Calculated properties

| Formula | Space group | System | Theory | Remark | Mean electron effective mass [electron masses] |
|---|---|---|---|---|---|
| Mg4GeSiO8 | P3m1 | +1.6% uniaxial strain along [0001], other dimensions held | WC | - | 0.40 |
| SnGeSi2O8 | Cmm2 | - | PBEsol+D3 | - | 0.31 |
| CaO6Pb2Sr | I-42m, #121 | - | LDA | - | 0.18 |
| AlGaN3Y | Cm, #8 | - | revPBE | - | 0.64 |
| KLuS2 | R-3m, #166 | under an applied pressure of 2 GPa | LDA | - | 0.44 |
| BaCaO6Sn2 | P4mm, #99 | - | PBE | - | 0.17 |
| Sn4SSe3 | Pm | +2% uniaxial strain along [001] | PBE | doubtful | 0.22 |
| Zn5SSe2Te2 | Imm2 | - | PBEsol | - | 0.10 |
| La2O6SiZn | P4/mmm, #123 | - | PBEsol | - | 0.55 |
| HfO4Ti | Pmn21, #31 | [010] axis strained uniaxially by +3% | PBEsol | - | 0.97 |
| O3Y2 | Pbcn, #60 | - | PBEsol | - | 1.13 |
| AlGaN2 | P3m1, #156 | [1-100] axis strained uniaxially by +2% | GLLB-SC | - | 0.25 |
| Al2AsSb | P-4m2, #115 | - | TPSS | - | 0.15 |
| AlInPSb | P3m1, #156 | - | MS2 | - | 0.11 |
| As3CsHgO6 | R3, #146 | - | PBEsol | - | 1.01 |
| Ge2SSe3 | C2, #5 | - | revPBE | doubtful | 0.46 |